{"formula": "BaMgAg2In2", "sg": "P-3m1, no. 164", "xc": "DFT (PBEsol)", "calculated band gap [eV]": 0.00}
{"formula": "Pt8B3C", "sg": "P422, no. 89", "case": "at the lattice parameters of Fe8B3C", "xc": "HSE06 hybrid DFT", "calculated band gap [eV]": 0.00}
{"formula": "ordered Na0.5Li0.5AuPbTe2", "sg": "P2, no. 3", "xc": "HSE06 hybrid DFT", "calculated band gap [eV]": 1.31}
{"formula": "anatase hafnia", "case": "uniaxial strain ε = +1% along [001]", "xc": "GLLB-SC", "calculated band gap [eV]": 7.65, "observed": "unstrained HfO2 (phase not stated): band gap 5.8 eV (approximate)"}
{"formula": "NiAlGe", "sg": "F-43m, no. 216", "case": "uniaxial strain ε = +2.4% along [110]", "xc": "r²SCAN+SOC", "calculated band gap [eV]": 0.00}
{"formula": "CuCd2", "sg": "Fm-3m, no. 225", "xc": "HISS", "calculated band gap [eV]": 0.00}
{"formula": "Ba2SrHf2O7", "sg": "I4/mmm", "xc": "DFT-LDA", "calculated band gap [eV]": 3.57}
{"formula": "Ag2ZnSiTe4", "sg": "I-42m, no. 121", "xc": "B3PW91", "calculated band gap [eV]": 1.20}
{"formula": "SrMg2Bi2", "sg": "I4/mmm", "xc": "GW (G0W0@r²SCAN)", "calculated band gap [eV]": 0.56}
{"formula": "RbYLuF7", "sg": "Amm2", "xc": "HSE06 hybrid DFT", "calculated band gap [eV]": 8.76}
{"formula": "TaB2 (tantalum diboride)", "sg": "R-3m, no. 166", "xc": "r²SCAN-L", "calculated band gap [eV]": 0.00, "observed": "TaB2 (phase not stated): band gap 0 eV (metallic, no gap)"}
{"formula": "Mg2Sc4Pd3Zn3", "sg": "Imm2", "xc": "HISS", "calculated band gap [eV]": 0.00}
{"formula": "AgCuMn2O4", "sg": "P-6m2, no. 187", "xc": "AM05+SOC", "remark": "not the ground state", "calculated band gap [eV]": 0.00}
{"formula": "Hf2GaSi3", "sg": "R-3m, no. 166", "case": "at the lattice parameters of Hf2GaAl3", "xc": "v2-sregTM", "calculated band gap [eV]": 0.00}
{"formula": "In4GaSb5", "sg": "Imm2", "xc": "HSE12s", "calculated band gap [eV]": 0.38, "observed": "Ga0.2In0.8Sb (alloy, F-43m): band gap 0.23 eV (polycrystal, 300 K, electrical and optical)"}
{"formula": "ordered Mg0.5Zn0.5Se", "sg": "P-4m2, no. 115", "case": "(001)-plane biaxial strain: +2.25%", "xc": "r2SCAN meta-GGA", "calculated band gap [eV]": 2.25}
{"formula": "ordered Mg0.5Cd0.5S0.5Te0.5", "sg": "P3m1, no. 156", "xc": "HSE06 hybrid DFT", "calculated band gap [eV]": 1.58}
{"formula": "SrS4", "sg": "C2/c", "xc": "DFT-LDA", "calculated band gap [eV]": 0.00}
{"formula": "Sr2Ca2Sb2S", "sg": "I4/mmm, no. 139", "xc": "HSE06 hybrid DFT", "calculated band gap [eV]": 1.39}
{"formula": "LaYO3 (lanthanum yttrium oxide)", "sg": "P3m1, no. 156", "case": "m/n superlattice, m = 3, n = 3", "xc": "r²SCAN0", "calculated band gap [eV]": 6.44}
{"formula": "ScZnGaGe", "sg": "Pmmm", "xc": "HSE06 hybrid DFT", "calculated band gap [eV]": 0.00}
{"formula": "InGa3PSb3", "sg": "P3m1", "xc": "MS-B86bl", "calculated band gap [eV]": 0.00}
{"formula": "Sc2Se2Te", "sg": "Immm", "case": "+1.5% biaxial strain in the (100) plane, other dimensions held", "xc": "r2SCAN meta-GGA", "calculated band gap [eV]": 1.06}
{"formula": "ordered Mg0.25Zn0.75S0.5Te0.5", "sg": "C2, no. 5", "case": "uniaxial strain ε = +1.6% along [100]", "xc": "mBEEF", "calculated band gap [eV]": 2.30}